Calculated properties

## amorphous SiO2 with 4.1 OH per nm², reaction O-H* + MoF6 → O-MoF5* + HF at a full inhibitor layer of bis(dimethylamino)dimethylsilane (bound by SiMe2(NMe2)2 + H* → SiC4H12N* + C2H7N; 2.1 per nm²), less one molecule per cell,, 1.45 nm² cell
HSE06-D3(BJ)//r²SCAN+rVV10 results
remark: not checked against measurements; one patch of a glass that a learned potential made; the reference layer relaxed to a lower form; the slab has a lower form
ΔE<sub>TS</sub> (vs. separated reactants): 0.75 eV
energy change of reaction from isolated reactants to adsorbed products: -0.24 eV
overall reaction energy, separated reactants to separated products: 0.05 eV

## Ru(0001) (clean surface), reaction Ru(EtCp)(dmpd) → C14H19Ru* + H* (by C-H scission; Ru(EtCp)(dmpd) = (2,4-dimethylpentadienyl)(ethylcyclopentadienyl)ruthenium) at a full inhibitor layer of acetic acid (bound by AcOH → C2H3O2* + ½ H2; 7.6 per nm²), A = 1.57 nm² per cell
optB88-vdW//r²SCAN+rVV10 results
remark: not checked against measurements; from a constrained structure, not a true saddle; the inhibitors move aside, over an unknown barrier
ΔE<sub>TS</sub> (vs. separated reactants): 3.35 eV
activation barrier relative to the adsorbed state: 3.99 eV
shift of the transition-state energy by the inhibitor, inhibited less uninhibited surface, each at its best site: 4.40 eV

## amorphous Si<sub>3</sub>N<sub>4</sub>, surface groups: 4.3 NH<sub>2</sub>/nm² + 4.3 NH/nm², reaction aniline → NHPh* + H* (by N-H scission, opening one of the surface's Si-N bonds), A = 1.16 nm² per cell
optB88-vdW//r²SCAN+rVV10 results
remark: r2SCAN+rVV10 missed its lab check on barriers; its edge-sharing tetrahedra may be unusually reactive; one patch of a glass that a learned potential made; the slab has a lower form
ΔE<sub>TS</sub> (vs. separated reactants): 0.62 eV

## a-Al<sub>2</sub>O<sub>3</sub> with an OH site density of 7.2 sites/nm², reaction O-H* + MoCl5 → O-MoCl4* + HCl at a full inhibitor layer of dichlorodimethylsilane (bound by SiMe2Cl2 + H* → SiC2H6Cl* + HCl; 3.6 per nm²), less one molecule per cell,, A = 1.11 nm² per cell
r²SCAN+rVV10 results
remark: not checked against measurements; one patch of a glass that a learned potential made; the slab has a lower form
ΔE<sub>TS</sub> (vs. separated reactants): 0.54 eV
activation barrier relative to the adsorbed state: 1.18 eV
shift of the transition-state energy by the inhibitor, inhibited less uninhibited surface, each at its best site: 1.85 eV
energy change of reaction from isolated reactants to adsorbed products: -0.02 eV
overall reaction energy, separated reactants to separated products: -0.36 eV